DFT results

Cu2Au3Zn4 (C2/m)
functional: r2SCAN
Cu 3d orbital occupancy per atom: 9.8
barycentre of the filled part of the Cu 3d band referenced to the Fermi energy: -3.00 eV
Au 5d orbital occupancy per atom: 9.8
barycentre of the filled part of the Au 5d band referenced to the Fermi energy: -5.28 eV
Zn 3d orbital occupancy per atom: 10
barycentre of the filled part of the Zn 3d band referenced to the Fermi energy: -7.85 eV

KICl4 (I4/mcm)
functional: r2SCAN+rVV10
K 3p orbital occupancy per atom: 6.0
occupied K 3p band centre relative to the VBM: -11.44 eV
I 5p orbital occupancy per atom: 3.9
Cl 3p orbital occupancy per atom: 5.5
occupied Cl 3p band centre relative to the VBM: -1.61 eV

LaSb2O6 (P-31m)
functional: r2SCAN
Sb 5p orbital occupancy per atom: 1.1
barycentre of the filled part of the Sb 5p band referenced to the Fermi energy: -7.89 eV
O 2p orbital occupancy per atom: 4.9
barycentre of the filled part of the O 2p band referenced to the Fermi energy: -5.89 eV

Sc3Zr3RuBi2 (P-62m)
functional: r2SCAN
Bi 6s orbital occupancy per atom: 1.6
barycentre of the filled part of the Bi 6s band referenced to the Fermi energy: -11.65 eV
Bi 6p orbital occupancy per atom: 3.7
barycentre of the filled part of the Bi 6p band referenced to the Fermi energy: -3.39 eV

ordered YAgSe0.5S1.5 (Cm)
functional: r2SCAN
Ag 4d orbital occupancy per atom: 9.8
occupied Ag 4d band centre relative to the VBM: -3.70 eV
Y 4d orbital occupancy per atom: 1.8
Se 4p orbital occupancy per atom: 4.8
occupied Se 4p band centre relative to the VBM: -2.62 eV
S 3p orbital occupancy per atom: 4.8

Y2FeRh2Ir2B4 (Fmmm)
functional: r2SCAN
Y 4d orbital occupancy per atom: 1.9
barycentre of the filled part of the Y 4d band referenced to the Fermi energy: -3.20 eV
Fe 3d orbital occupancy per atom: 6.9
barycentre of the filled part of the Fe 3d band referenced to the Fermi energy: -1.65 eV
Rh 4d orbital occupancy per atom: 8.2
barycentre of the filled part of the Rh 4d band referenced to the Fermi energy: -3.25 eV

Nb4Ni2N (Fd-3m)
functional: r2SCAN
Nb 4d orbital occupancy per atom: 4.1
barycentre of the filled part of the Nb 4d band referenced to the Fermi energy: -2.38 eV
Ni 3d orbital occupancy per atom: 8.8
barycentre of the filled part of the Ni 3d band referenced to the Fermi energy: -2.17 eV
N 2p orbital occupancy per atom: 4.0
barycentre of the filled part of the N 2p band referenced to the Fermi energy: -5.89 eV

MgCoRhGa (F-43m)
functional: r2SCAN
Co 3d orbital occupancy per atom: 7.9
barycentre of the filled part of the Co 3d band referenced to the Fermi energy: -1.77 eV
Rh 4d orbital occupancy per atom: 8.6
barycentre of the filled part of the Rh 4d band referenced to the Fermi energy: -2.55 eV
Ga 4s orbital occupancy per atom: 1.3
barycentre of the filled part of the Ga 4s band referenced to the Fermi energy: -7.30 eV

Cs4UGe8O20 (P21/c)
functional: r2SCAN+U
Cs 5p orbital occupancy per atom: 6.0
occupied Cs 5p band centre relative to the VBM: -8.69 eV
U 6d orbital occupancy per atom: 1.4
occupied U 6d band centre relative to the VBM: -5.16 eV
U 5f orbital occupancy per atom: 2.7
occupied U 5f band centre relative to the VBM: -1.11 eV

SrYIn2 (P4/mmm)
functional: r2SCAN
Y 4d orbital occupancy per atom: 2.1
barycentre of the filled part of the Y 4d band referenced to the Fermi energy: -2.04 eV
In 5s orbital occupancy per atom: 1.4
barycentre of the filled part of the In 5s band referenced to the Fermi energy: -5.51 eV
In 5p orbital occupancy per atom: 2.5
barycentre of the filled part of the In 5p band referenced to the Fermi energy: -1.77 eV

Na4PbPd3O8 (C2/m)
functional: r2SCAN
Pb 6s orbital occupancy per atom: 1.0
occupied Pb 6s band centre relative to the VBM: -7.58 eV
Pb 6p orbital occupancy per atom: 0.9
occupied Pb 6p band centre relative to the VBM: -4.36 eV
Pd 4d orbital occupancy per atom: 8.3
occupied Pd 4d band centre relative to the VBM: -2.65 eV

Sr4Zn (I4/m)
functional: r2SCAN
Zn 3d orbital occupancy per atom: 10
barycentre of the filled part of the Zn 3d band referenced to the Fermi energy: -7.05 eV

Cd2Sn3O8 (C2/m)
functional: r2SCAN
O 2p orbital occupancy per atom: 5.1
occupied O 2p band centre relative to the VBM: -2.13 eV

ScNi6Al6 (Immm)
functional: r2SCAN
Sc 3d orbital occupancy per atom: 2.0
barycentre of the filled part of the Sc 3d band referenced to the Fermi energy: -2.31 eV
Ni 3d orbital occupancy per atom: 8.9
barycentre of the filled part of the Ni 3d band referenced to the Fermi energy: -2.30 eV
Al 3p orbital occupancy per atom: 2.4
barycentre of the filled part of the Al 3p band referenced to the Fermi energy: -3.91 eV

Dy3Ga5O12 (Ia-3d)
functional: r2SCAN
Dy 5d orbital occupancy per atom: 1.1
occupied Dy 5d band centre relative to the VBM: -2.36 eV
Ga 4s orbital occupancy per atom: 0.5
occupied Ga 4s band centre relative to the VBM: -5.10 eV
Ga 4p orbital occupancy per atom: 0.8
occupied Ga 4p band centre relative to the VBM: -2.98 eV

BaPdSnBi (Cmcm)
functional: r2SCAN+rVV10
Ba 5p orbital occupancy per atom: 6.0
barycentre of the filled part of the Ba 5p band referenced to the Fermi energy: -13.85 eV
Pd 4d orbital occupancy per atom: 9.4
barycentre of the filled part of the Pd 4d band referenced to the Fermi energy: -3.37 eV
Sn 5s orbital occupancy per atom: 1.5
barycentre of the filled part of the Sn 5s band referenced to the Fermi energy: -7.39 eV

Ti3GaC (P4/mbm)
functional: r2SCAN
Ti 3d orbital occupancy per atom: 2.8
barycentre of the filled part of the Ti 3d band referenced to the Fermi energy: -2.14 eV
Ga 4s orbital occupancy per atom: 1.2
barycentre of the filled part of the Ga 4s band referenced to the Fermi energy: -7.01 eV
Ga 4p orbital occupancy per atom: 2.7
barycentre of the filled part of the Ga 4p band referenced to the Fermi energy: -2.44 eV

C4H6EuN3O7 (P3221)
functional: r2SCAN+rVV10
O 2p orbital occupancy per atom: 4.8
occupied O 2p band centre relative to the VBM: -3.01 eV
N 2p orbital occupancy per atom: 3.3
occupied N 2p band centre relative to the VBM: -3.45 eV
H 1s orbital occupancy per atom: 0.4
occupied H 1s band centre relative to the VBM: -6.48 eV

La3Co2Cu (P21/c)
functional: r2SCAN
Cu 3d orbital occupancy per atom: 9.7
barycentre of the filled part of the Cu 3d band referenced to the Fermi energy: -3.15 eV

LiAg2Ge (Fm-3m)
functional: r2SCAN
Ag 4d orbital occupancy per atom: 9.8
barycentre of the filled part of the Ag 4d band referenced to the Fermi energy: -5.17 eV
Ge 4s orbital occupancy per atom: 1.6
barycentre of the filled part of the Ge 4s band referenced to the Fermi energy: -8.62 eV
Ge 4p orbital occupancy per atom: 3.5
barycentre of the filled part of the Ge 4p band referenced to the Fermi energy: -3.10 eV

Co2As2O7 (P1)
functional: r2SCAN+U
Co 3d orbital occupancy per atom: 7.2
occupied Co 3d band centre relative to the VBM: -2.37 eV
As 4s orbital occupancy per atom: 0.5
occupied As 4s band centre relative to the VBM: -9.56 eV
As 4p orbital occupancy per atom: 1.2
occupied As 4p band centre relative to the VBM: -5.79 eV

La5In2Si (Pbam)
functional: r2SCAN
In 5p orbital occupancy per atom: 2.1
barycentre of the filled part of the In 5p band referenced to the Fermi energy: -1.16 eV
Si 3p orbital occupancy per atom: 2.8
barycentre of the filled part of the Si 3p band referenced to the Fermi energy: -1.96 eV

C4H6FeO6 (P212121)
functional: r2SCAN+U+rVV10
Fe 3d orbital occupancy per atom: 6.2
occupied Fe 3d band centre relative to the VBM: -3.17 eV
H 1s orbital occupancy per atom: 0.5
occupied H 1s band centre relative to the VBM: -7.26 eV
C 2p orbital occupancy per atom: 2.2
occupied C 2p band centre relative to the VBM: -6.79 eV

Sc8Co2Ru (C2/m)
functional: r2SCAN
Sc 3d orbital occupancy per atom: 1.9
barycentre of the filled part of the Sc 3d band referenced to the Fermi energy: -1.42 eV
Co 3d orbital occupancy per atom: 8.0
barycentre of the filled part of the Co 3d band referenced to the Fermi energy: -1.49 eV
Ru 4d orbital occupancy per atom: 7.6
barycentre of the filled part of the Ru 4d band referenced to the Fermi energy: -2.13 eV